Computed values

single Sn adatom at a close-packed step of Ag(100) / r²SCAN+rVV10 (remark: this method missed its lab check on barriers) / diffusion barrier for hops on the terrace above the step 0.627 eV / Ea for hopping along the step foot 0.323 eV / barrier for adatom descent by rolling over the step edge, from the upper-edge site 0.978 eV / EES (hopping), descent saddle relative to terrace saddle 0.382 eV / step-descent barrier by exchange, from the upper step edge 0.345 eV / Ehrlich–Schwoebel barrier for exchange (step-descent saddle energy minus terrace saddle energy) -0.252 eV